| crystal | space group | system | method | remark | result |
|---|---|---|---|---|---|
| reaction SiCl* + H* → HCl* + Si* on Si-terminated hexagonal MoSi2(10-11) | - | - | RPBE//rev-vdW-DF2 | - | activation barrier from the separately adsorbed reactants 1.68 eV |
| HfO2(-111) (monoclinic, hydroxylated, terminal OH 2.3/nm², bridging OH 2.3/nm²) | - | band of the O-H stretch of OH bonded to Hf (3 modes per cell) at the reacting site before the step O-H* + HfI4 → O-HfI3* + HI, 1.3 nm² surface cell | rev-vdW-DF2 | - | mean length of the stretching bonds 0.972 Å |
| (2×1) phase of H-covered Si(001) | - | reaction Sn (second layer) + Si (top layer) → Sn (top layer) + Si (second layer) (direct exchange between the top two layers; the two bonded atoms swap places directly, with no adatom or vacancy to help), 2.36 nm² supercell | rev-vdW-DF2//r2SCAN+rVV10 | not checked against measurements | reaction energy 0.02 eV |
| the reaction Rh(CH2CHCH2)2* → Rh(CH2CHCH2)(CH2CHCH)* + H* on Al/Rh-terminated RhAl(110) | - | - | rev-vdW-DF2 | this method missed its lab check | activation barrier from the adsorbed reactant 0.44 eV |
| ordered Hf0.5Zr0.5O2 | Pc | Cu on the Hf site, polar orthorhombic phase, Hf and Zr in alternate (001) planes, charge -1, spin 1, about C1 symmetry, nucleus: Cu with 5 O at 1.93 to 2.09 Å, part of the defect and with the most spin | PBEsol on HSE06 geometries | transition-metal guests' couplings missed their lab check; the orbital term is left out, and may be large | axial ⁶³Cu hyperfine coupling b (A∥ = a + 2b) 20.1 MHz |
| wurtzite GaN | P63mc | interstitial Fe, in its lowest form at each charge | DD-r2SCAN | not checked against measurements | relaxation volume (charge +1, Fermi level at the valence band top) 11.3 Å³; relaxation volume (charge +1, Fermi level at the conduction band bottom) 17.4 Å³; slope of the formation energy with tensile biaxial strain in the (001) plane (charge +1, Fermi level at the valence band top) -286 meV/%; slope of the formation energy with tensile strain under uniaxial stress along [100] (charge +1, Fermi level at the valence band top) -96 meV/% |
| low quartz (silicon dioxide) | - | pair made of Ga on the Si site and an interstitial H atom, net magnetization 1 μB (q = +1), 0 μB (q = 0) | HISS | such values missed their lab check | effective phonon energy (charge +1, along the +1/0 configuration coordinate) 38 meV; relaxation energy (charge 0, from the geometry of charge +1) 1.73 eV; Huang Rhys factor (charge 0, from the geometry of charge +1) 31; effective phonon energy (charge 0, along the +1/0 configuration coordinate) 49 meV; emission width at 0 K (electron capture at charge +1) 0.75 eV |
| lone Cu adatom on 1.5% biaxially compressed Ru(0001) | - | - | RPBE | the same calculation in r2SCAN+rVV10 missed its lab check on metal adatoms | adsorption energy from the free atom (negative if bound) -2.767 eV |